Q: What does r2SCAN+rVV10 give for Al4CrO5(OH)5 (space group P2_1/m)?
A: The calculated density is 3.40 g/cc, the decomposition energy (negative if stable) is 31 meV/atom and the cohesion energy is 5.35 eV/atom.

Task: estimate the DFT-PBEsol result for NaMo2S4 (space group R-3m).
Answer: calculated density 4.85 g/cc and electronic density of states at the Fermi level N(E_F) 0.57 per eV per atom

Q: What does r2SCAN+rVV10 give for IrReAs2Te2 (space group P2_1)?
A: The calculated density is 10.70 g/cc and the cohesion energy is 4.76 eV/atom.

Q: What does r2SCAN+D4 give for ScOI (space group R-3m)?
A: The calculated density is 5.06 g/cc and the decomposition energy (negative if stable) is 99 meV/atom.